{"formula": "Pb2RuZr6", "sg": "P-62m", "case": "element: Ru", "xc": "a learned potential, harmonic, on a structure that the potential relaxed and DFT didn't", "lowest optical phonon at Γ (negative if imaginary) by a learned potential [cm⁻¹]": 75, "highest phonon at Γ without the LO shift by a learned potential [cm⁻¹]": 200, "lowest phonon among the waves that double the cell (negative if imaginary) by a learned potential [cm⁻¹]": 48, "most imaginary phonon (negative, or 0 if there is none) by a learned potential [cm⁻¹]": 0, "top of the phonon spectrum by a learned potential [cm⁻¹]": 223, "mean phonon frequency by a learned potential [cm⁻¹]": 129}
{"formula": "ordered Ba0.5Sr0.5ThN2", "sg": "P-6m2", "xc": "r²SCAN", "electronic permittivity by r2SCAN": 7.41}
{"formula": "NaLa2Zn5Br2", "sg": "R-3m", "xc": "r²SCAN", "energy of formation [eV per atom]": -0.88}
{"formula": "HfAuAl", "sg": "Pnma", "case": "element: Au", "xc": "r2SCAN, harmonic", "root-mean-square displacement of Au along one axis at 298 K by r2SCAN [Å]": 0.077}